rVV10 predicts that ordered MgBr0.5I1.5 in Pm (uniaxial [010] strain of -1.5%) has a calculated direct band gap of 3.124 eV.